First-principles data

I substituting for Se in Ge$_{4}$Se$_{3}$S (P$\bar{1}$) (ordered alloy, Wyckoff position 2i, coordinated by 3 Ge at an average distance of 2.57 Å) was studied in DD-RSH-CAM (remark: a charge may not be stable; this method missed its lab check), where its (+1/−1) CTL above the VBM equals 1.31 eV and its (+1/−1) CTL below the CBM equals 0.11 eV.
the surface reaction SiI$_{2}$N(CH$_{3}$)$_{2}$_ads → SiIN(CH$_{3}$)$_{2}$_ads + I_ads on C54-type TiSi$_{2}$(131) terminated by both Si and Ti atoms (axis convention a < b < c) was studied in harmonic transition-state theory on r2SCAN+rVV10//rev-vdW-DF2 (remark: the same calculation in rev-vdW-DF2 missed its lab check on barriers; a bond is so stretched that an adsorbate may be little more than its pieces; no saddle was found on the path), where its log10(k$_{rev}$/s⁻¹) at 300 °C, per site at unit coverages equals -0.2.